Calculated properties

At the r²SCAN+rVV10//rev-vdW-DF2 level, dmbd adsorbed on Ru(10-11) (dmbd: 2,3-dimethylbutadiene) (remark: the same calculation in rev-vdW-DF2 missed its lab check on binding energies) shows a harmonic free energy of adsorption at 10 Pa and 200 °C of -1.77 eV, a harmonic free energy of adsorption at 10 Pa and 300 °C of -1.48 eV and a harmonic free energy of adsorption at 10 Pa and 400 °C of -1.19 eV.

At the scalar-relativistic r²SCAN level, an isolated pair of neutral Na and K atoms (lowest electronic state found, relative to the separate atoms) (remark: not checked against measurements) shows a two-body interaction energy at 1.5 Å separation of 10.13 eV, a two-body interaction energy at 1.6 Å separation of 7.063 eV, a two-body interaction energy at 1.8 Å separation of 3.567 eV, a two-body interaction energy at 2 Å separation of 1.889 eV, a two-body interaction energy at 2.2 Å separation of 0.997 eV and a two-body interaction energy at 2.4 Å separation of 0.457 eV.

At the scalar-relativistic PBE0 level, a two-atom system of uncharged Sr and Nb in free space (collision: head-on, energy: CM frame, electronic state: lowest found) (remark: not checked against measurements) shows a classical turning point at 1000 eV of 0.647 Å and a classical turning point at 3000 eV of 0.4637 Å.

According to optB86b-vdW, 2L-PtSe2 (antiparallel, AbC AcB → AbC BaC sliding) (out-of-plane pressure of 1 GPa, stacking labeled bottom to top, anions in uppercase) (remark: not checked against measurements) has an a (constrained to the monolayer lattice constant aML) of 3.710 Å, a change in the electrostatic potential offset (upper vacuum plateau minus lower) of -195.2 mV, an out-of-plane 2D switchable polarisation (magnitude of ΔPz/2) of 0.864 pC/m, a C11 (2D, monolayer) of 72.1 N/m and a C12 (2D, monolayer) of 20.2 N/m.